DFT results

a mean-field microkinetic model on RPBE//rev-vdW-DF2 (worse than guessing on published processes) predicts that thermal ALD of RuAl on Al-terminated RuAl(100) from Ru(C6H6)(chd), then Al(CH3)3 (doses: 10 Pa for 2 s then 100 Pa for 10 s, with 5 s purges, chd: 1,3-cyclohexadiene) (remark: this model missed its lab check; growth from the precursor alone may be false; the model has no sink for the precursor's carbon, so any that stays limits growth; no growth of RuAl; that may be false, as this functional puts deposition too far uphill) has a net GPC (Al, 100 °C) of 0.00 atoms/nm² and a net GPC (Ru, 100 °C) of 0.00 atoms/nm².
a mean-field microkinetic model on RPBE//rev-vdW-DF2 (worse than guessing on published processes) gives Ti(CH3)Cl3/AlH(CH3)2 thermal ALD of Al3Ti (Ti(CH3)Cl3 dosed first) on Al-terminated Al3Ti(110) (doses: 10 Pa for 2 s then 100 Pa for 10 s, with 5 s purges) (remark: this model missed its lab check; the model has no sink for the precursor's carbon, so any that stays limits growth; saturation is unsure, as dense layers rebuild the surface; the cycles deposit an excess of the co-reactant's metal, with solid Al4C3 favoured; the co-reactant alone keeps depositing its own metal) a net GPC (Al, 200 °C) of 11000 atoms/nm² and a net GPC (Ti, 200 °C) of 0.00 atoms/nm².
a mean-field microkinetic model on rev-vdW-DF2 (worse than guessing on published processes) gives the thermal ALD recipe for CoAl on CoAl(110) (Al/Co termination, pulse 1: Co(iPr-dad)2, pulse 2: AlI3, pulse 3: H2) (doses: 10 Pa for 2 s then 100 Pa for 10 s then 100 Pa for 10 s, with 5 s purges, iPr-dad: 1,4-diisopropyl-1,4-diazabutadiene) (remark: this model missed its lab check; the model has no sink for the precursor's carbon, so any that stays limits growth; by-products leave only because the model's crowding weakens their binding; self-limited growth) a net GPC (Al, 400 °C) of 0.80 atoms/nm² and a net GPC (Co, 400 °C) of 0.80 atoms/nm².
a mean-field microkinetic model on optB88-vdW//rev-vdW-DF2 (worse than guessing on published processes) predicts that thermal ALD of TiAl on the Al-terminated (110) face of γ-TiAl with TiI4 in the first half-cycle and AlH(CH3)2 in the second (doses: 10 Pa for 2 s then 100 Pa for 10 s, with 5 s purges) (remark: this model missed its lab check; some by-products' volatility is assumed; saturation is unsure, as dense layers rebuild the surface; self-limited growth, with solid TiC favoured; the outcome rests on a by-product's vapour pressure, which is very unsure) has a net GPC (Al, 200 °C) of 3.0 atoms/nm² and a net GPC (Ti, 200 °C) of 2.1 atoms/nm².